First-principles data

HfZr2TiO8 in Cmmm, neutral O vacancy (next to 1 Ti and 2 Zr), 24-atom cell by PBEsol => average outward displacement of the defect's nearest neighbors 0.024 Å, maximum atomic displacement in the host lattice 0.156 Å